Computed values

O vacancy with added S near the amorphous SiO$_{2}$/amorphous InGaZnO$_{4}$ interface, z = 0.7 Å into amorphous InGaZnO$_{4}$, with z = 0 at interface 2
functional: DFT (r2SCAN)
remark: one site in one model; the glass itself may hold the carrier; the same calculation in HSE06 missed its lab check
+2/0 CTL referenced to the VBM of amorphous InGaZnO$_{4}$: 0.96 eV

reaction Al(C2H5)2(dmap)* → Al(C2H5)(dmap)* + C2H5* on Al/Cu-terminated η2-CuAl(001) (axes b < c < a), dmap: 1-dimethylamino-2-propoxide
functional: harmonic transition-state theory on optB88-vdW//rev-vdW-DF2
remark: the same calculation in rev-vdW-DF2 missed its lab check on barriers; the barrier may be too low, as DFT didn't follow the whole path; the barrier may be far too high, as the path may not begin at the reactant's lowest pose
log10(k$_{f}$/s⁻¹) at 200 °C: 8.2
log10(k$_{f}$/s⁻¹) at 300 °C: 9.1
log10(k$_{f}$/s⁻¹) at 400 °C: 9.7
log10 of the reverse reaction rate per site in s⁻¹ at unit coverages and 300 °C: 5.4
log10 γ at 300 °C, γ = reaction probability per gas-surface collision: 0.0

shorted FeCAP made of (111)-oriented Pca21 ZrO$_{2}$ and Ru(0001) electrodes, 6 cation planes thick, hcp Ru strained to fit the film, abrupt single-domain model, polarization counted from cubic fluorite, with 1/2 H added for each outermost cation at its top interface, polarized toward the top interface
functional: HSE06 band edges on the r2SCAN+rVV10 line-up
remark: this method missed its lab check
Φ$_{n}$ (P pointing away from the interface): 2.04 eV
Φ$_{n}$ (P pointing toward the interface): 2.14 eV
Φ$_{p}$ (P pointing away from the interface): 3.50 eV
φ$_{Bp}$ at the interface where P points from the film into the electrode: 3.40 eV

amorphous indium gallium oxide with an atomic In:Ga ratio of 1:1, Ga atom (bonded to 5 O; 3.34 Å from the defect) at an O vacancy with one H 2.1 Å away (charge -1; as H on metal; the missing O was bonded to 1 In and 2 Ga; the metals nearest to the vacant site are Ga at 1.4 Å, In at 1.7 Å, Ga at 2.5 Å, Ga at 3.4 Å and Ga at 3.4 Å)
functional: LAK on r2SCAN geometries
remark: such values missed their lab check; a learned potential made the glass; the structure isn't a minimum in HSE06; metals trap two of the electrons, and in HSE06 such forms are almost never as stable as charge +1
⁷¹Ga NMR quadrupolar coupling parameter C_Q: -7.6 MHz

4H-silicon carbide, pair made of chlorine at the carbon position and vanadium at the silicon position, 4H polytype, charge +3, spin 1/2, on the quasi-cubic site of C and the quasi-cubic site of Si, about Cs symmetry, nucleus: C with 3 Si at 1.87 to 1.92 Å and 1 V at 1.88 Å, 1.88 Å from the atom with the most spin
functional: hybrid DFT (HSE06)
isotropic ¹³C hyperfine coupling constant: -18.1 MHz
b(¹³C) (where A∥ = a + 2b): -2.33 MHz
atomic spin population (Voronoi partitioning): -0.051 electrons
net s-electron spin within the atom's projector augmented-wave sphere: -0.004 electrons
p-orbital spin population in the atom's PAW sphere: -0.035 electrons

α-cristobalite SiO2(101) with 4.9 single silanols per nm², band of the Si-O stretch of OH bonded to Si (mixed with the motion of the slab's own bonds; the higher in wavenumber of 2 such; 2 modes per cell) at the reacting site after the step O-SiMe3* + SiCl4 → O-SiCl3* + SiMe3Cl (earlier: SiMe3(NMe2) binds at O-H and loses NMe2 as HNMe2), 1.6 nm² cell
functional: r2SCAN+rVV10
remark: such values missed their lab check in r2SCAN+rVV10; the product may have lower forms
intensity-weighted band center in the harmonic approximation: 986 cm-1
harmonic frequency of the deuterated isotopologue (D replacing H): 960 cm-1

β-Si$_{3}$N$_{4}$(0001) slab with 6.0 NH$_{2}$ and 6.0 NH surface sites per nm², reaction N-Zr(C5H5)(NMe2)2* + N2H4 → N-Zr(C5H5)(NMe2)(NHNH2)* + HNMe2 (co-reactant's ligand exchange; following N-H* + ZrCp(NMe2)3 → N-Zr(C5H5)(NMe2)2* + HNMe2; the grafted Zr is bonded to one NH of the surface), cell area 1.50 nm²
functional: transition-state theory on RPBE//r2SCAN+rVV10
remark: r2SCAN+rVV10 missed its lab check on barriers
log10 reaction rate (s⁻¹ per free site, from the gas, 1 Torr, 100 °C): -12.7
log10 reaction rate (s⁻¹ per free site, from the gas, 1 Torr, 200 °C): -9.7
log10 reaction rate (s⁻¹ per free site, from the gas, 1 Torr, 300 °C): -7.7
log10 reaction rate (s⁻¹ per free site, from the gas, 1 Torr, 400 °C): -6.2

bixbyite indium(III) oxide, W$_\text{In}$–O$_\text{i}$, charge +1, C1 symmetry, local vibrational mode: the highest of 5, mainly a stretch of W-O
functional: DFT (r2SCAN)
mode kinetic energy fraction on the defect O: 0.56
mode kinetic energy fraction on O at 2.39 Å from the defect's O: 0.22
mode kinetic energy fraction on O at 2.59 Å from the defect's O: 0.08
mode kinetic energy fraction on O at 2.31 Å from the defect's O: 0.04
mode kinetic energy fraction on O at 2.51 Å from the defect's O: 0.03
mode KE fraction on one W (1.83 Å from defect O): 0.02